DFT results

- Pt₂Pd₃Fe₄ in Imm2: PBEsol+DMFT largest lasting moment of a d shell in the paramagnet 2.782 μB, largest instantaneous moment of a d shell 2.938 μB
- PtNi₃Cr₆ in Amm2, under an applied pressure of 8 GPa: GGA-PBEsol density of states within about 0.2 eV of the Fermi level 1.211 states/eV per atom
- bismuth tetroxide in C2/c, ε_biax = -3% in the (100) plane: HSE longest distance from Bi to its first shell of neighbours 2.289 Å, strain normal to the (100) plane 1.116 %
- SiPd₂ in I4/mmm: r²SCAN density of states within about 0.2 eV of the Fermi level 0.333 states/eV per atom
- Ga₂Mg₃O₆ in R3m: MACE-MPA-0 (machine-learned potential) bulk modulus 143 GPa
- keatite (silicon dioxide), uniaxial [001] strain of +1.5%, laterally clamped: HSE calculated band gap 7.46 eV [expt.: unstrained SiO2 (amorphous, fused silica): band gap = 9.0 eV (298 K)]
- Ga₂Ni₃IrCo₂ in P4̄m2, ε_biax = +1.5% in the (001) plane: GGA-PBEsol net magnetic moment 0.53 μB per atom
- sulphuryl chloride in Fdd2, under an applied pressure of 1 GPa: HSE06+BSE binding energy of the lowest direct exciton 2.836 eV, energy of the lowest bright exciton 4.859 eV, refractive index at 589 nm with excitons 1.764
- InCuHf in P6̄2m, +1.5% equibiaxial strain in (0001), other strain components zero: BLYP calculated band gap 0.00 eV
- Zr₃SSe₃Te₂ in P3m1: r2SCAN+D3(BJ) lattice constant a 3.821 Å, lattice constant c 19.05 Å, density 5.499 g/cm³, mean distance to the nearest neighbour 2.707 Å, shortest distance from S to its first shell of neighbours 2.584 Å, longest distance from S to its first shell of neighbours 2.584 Å
- Ag₃NiBa₂Si₂ in P3m1, under an applied pressure of 6 GPa: HSE calculated band gap 0.00 eV
- GaNiPtCo in P4/nmm: HISS density of states within about 0.2 eV of the Fermi level 0.207 states/eV per atom, spin polarisation near the Fermi level -8.15 %, largest spin moment on one atom 1.804 μB
- Ni₃As₂Te₂ in C2/m: r²SCAN formation energy -0.22 eV per atom
- C₇H₆N₂ in P2₁: DD-RSH-CAM calculated band gap 5.94 eV
- ZnPd₂Co in P4mm: MVS density of states within about 0.2 eV of the Fermi level 0.639 states/eV per atom, mean Fermi velocity 3.619 10⁵ m/s, spin polarisation near the Fermi level -51.67 %, largest spin moment on one atom 1.949 μB
- ordered Cr₂Al₀.₅Ga₀.₅ in P4/nmm: r²SCAN (remark: doubtful: the cells may be in different spin or electronic states, so their differences needn't come from the stated change) volume 12.3 Å³ per atom